Computed values

Task: estimate the SevenNet-l3i5 (machine-learned potential) result for PtPd2 [Cmcm].
Answer: heat of formation 0.0 eV atom⁻¹

Task: estimate the LDA result for Rb2O6IBr [R3m] ((10-10) in-plane biaxial strain of +0.5%).
Answer: calculated band gap Eg 2.4 eV

Task: estimate the LDA result for ordered MoS0.25Se1.75 [Pm] ((001) in-plane biaxial strain of -3%).
Answer: harmonic mean of the directional hole effective masses 1.203 m_e

Q: What does PBEsol give for ordered Mg0.5Cd0.5Se [P3m1] (P3m1 site ordering, fraction of unlike pairs = 38%) (remark: doubtful: it includes the strain energy of another functional's geometry)?
A: The heat of formation is -0.9 eV atom⁻¹.

Task: estimate the LDA result for Al2NP [P-6m2].
Answer: volume 19 A^3/atom

Q: What does PET-OMAD-S (machine-learned potential) give for ordered Na0.5Li0.5C [C2] (remark: without LO-TO splitting)?
A: The top zone-centre optical mode is 1874 cm^-1.

Task: estimate the PBE result for TiPt [Pmma] (cell parameters taken from TiAu).
Answer: average nearest-neighbour interatomic distance 2.799 Å and ⟨dNN⟩ (Pt site, 12-fold coordination) 2.890 Å

Q: What does PBEsol+D3(BJ) give for ordered Ga0.5Al0.5Sb [P-4m2] (under 4 GPa pressure)?
A: The calculated minimum direct band gap is 0.872 eV.